Simulation summary

r²SCAN run on GePb2Te3 (space group P-3m1), under an applied pressure of 4 GPa finished: cell volume per atom = 30 Å^3/atom